First-principles data

compound & space group & method & remark & electron effective mass m* [m_0] \\
\hline
Sc$_{2}$SSe$_{2}$ & No. 71 & MS0 & - & 0.50 \\
Cs$_{3}$RbC$_{4}$N$_{4}$ & No. 42 & DFT (PBEsol) & - & 1.03 \\
YGaO2Se & P4mm & TM & doubtful: the cell isn't fully relaxed & 0.21 \\
SiBiSe$_{3}$ & No. 162 & DFT-LDA & - & 0.28 \\